Compound; Space group; System; Theory; Remark; Result
VRhZn; P4/nmm, #129; -2% isotropic strain within the (001) plane; r2SCAN; doubtful: the average over energy may be far from the value at the Fermi level itself, and can even change the other way; near-Fermi-level density of states (DOS, window half-width ≈ 0.2 eV) 0.608 states/eV per atom
CsK3Cu3Ag; Pmm2, #25; -; PBEsol; -; volume 33 Å3/atom
CsCl-type PdIn; -; uniaxial [110] strain of +0.8%; r2SCAN; -; volume 17 Å3/atom
AuNiSb2; P-3m1, #164; -; r2SCAN; -; electrical resistivity at 300 K 13 μΩ·cm